* Sr2Sn2Bi, film, in (110) orientation,, thickness ≈ 9 Å, indices referred to the ordered cell, In substituted for the outermost Sn: DFT (r2SCAN) D(E) averaged from about 0.2 eV below to about 0.2 eV above EF 0.547 states/eV per atom
* Sc3GeTe2(001) surface in Fddd, No. 70, film thickness 6.0 Å: HISS calculated energy gap 0.00 eV